According to PBEsol, Ge3Sn2SiN8 [#6] has a volume per atom of 13.3 A^3/atom.

According to PBE, a neutral niobium-on-aluminum antisite defect (site 1 of 6) in TiTa2NbAl12 [#47] (32-atom cell, from the pure elements) has a formation energy of 0.76 eV.

At the PBEsol+D3 level, BiSbSTe2 [#160] shows an effective mass of electrons of 0.25 mₑ.

At the PBEsol level, a neutral copper-on-germanium antisite defect in stannite Cu2ZnGeTe4 (under -0.5% of biaxial strain in the (001) plane (on the ordered crystal's own axes), 32-atom cell) shows an average outward breathing displacement of the defect's nearest neighbours of -0.125 Å and a largest displacement magnitude among host-lattice atoms of 0.125 Å.

According to PBE0@PBE, the (100) face of CaCdF4 [#59] (3.9 Å film) has an electron affinity χ of 2.62 eV.

At the PBE level, TiGaO3 [R3c] shows a magnetic moment of 0.19 Bohr magnetons per atom.

According to PBEsol, a lithium atom occupying a cadmium lattice site in Cd2Al5 [#139] (1 in 10) has an a of 2.904 Å, a unit-cell edge length c of 29.39 Å, an average distance from the impurity site to the 12 nearest atoms of 2.911 Å and a relative change in volume per atom of -1.269 %.

At the PBEsol level, the (11-20) face of MgCd3Se2Te2 [#156] (9.0 Å film) shows a calculated lowest direct band-gap energy E_dir of 1.608 eV.

According to PBEsol, the (11-20) face of Al2CS [#166] (9.6 Å film) has an electron affinity χ of 4.65 eV.

At the PBEsol level, a neutral N vacancy (site 1 of 5) in TaHf5CN5 [P3m1] (36-atom cell, from the pure elements) (remark: doubtful) shows a formation energy of 2.31 eV.

At the r2SCAN+rVV10 level, a neutral Ga vacancy in ScGaAlN3 [Imm2] (30-atom cell) (remark: doubtful: the moment doesn't fit the electron count, so bands are partly filled on this k-mesh) shows a total spin moment ms of the cell of 1.82 μ_B and a maximum spin magnetic moment on a single atom of 0.279 μ_B.

According to PBEsol, a neutral silicon-site vacancy (3-fold site) in LaMnSi2 [#63] (32-atom cell) has an average outward breathing displacement of the defect's nearest neighbours of 0.029 Å and a largest displacement magnitude among host-lattice atoms of 0.132 Å.

According to PBEsol, Sb substituting for Pb in PbCdS2 [R-3m] (1 in 7) has an a of 3.994 Å, a unit-cell edge length c of 19.49 Å, an average distance from the impurity site to the 6 nearest atoms of 2.799 Å and a relative change in volume per atom of -0.556 %.

At the SevenNet-l3i5 (machine-learned potential) level, the (010) surface of Ni2GeSi [P21/m] (8.4 Å film) shows a surface formation energy of 1.40 J/m².

At the LDA level, GeSb2S2Te2 [R3m] shows a bulk modulus B0 of 48 GPa.

At the MS2 level, a neutral tellurium-site vacancy in Mo2S2SeTe [#156] (24-atom cell, from the pure elements) (remark: doubtful: it includes the strain energy of another functional's geometry) shows a formation energy of 1.88 eV.

At the HSE06@PBE level, the (10-10) face of MgCdSe2 [#186] (7.5 Å film) shows a calculated lowest direct band-gap energy E_dir of 2.237 eV.

According to HSE06@PBE, the (001) face of tetragonal γ-LiAlO2 (6.3 Å film) has an ionisation energy of 7.66 eV.

According to LDA, the (11-20) face of hexagonal-diamond Ge [#194] (10.0 Å film, hydrogen-capped) has an electron affinity χ of 3.58 eV.

According to LDA, the (110) face of CuSn4 [#68] (11.1 Å film) has an average DOS within approximately ±0.2 eV of the Fermi level of 0.456 states/eV per atom.

According to PBEsol, the (100) face of Ti2SiGe3 [#5] (8.6 Å film) has an average DOS within approximately ±0.2 eV of the Fermi level of 0.519 states/eV per atom.

At the PBEsol level, the (010) face of Ta2W3 [#69] (6.8 Å film) shows a workfunction of 4.92 eV.

According to HSE06, the (111) face of cubic BaF2 (7.2 Å film) has an ionisation energy of 8.71 eV.

At the r²SCAN level, a copper atom occupying a nickel lattice site in RuCoNi2Si8 [#65] (1 in 4) shows an average DOS within approximately ±0.4 eV of the Fermi level of 0.226 states/eV per atom.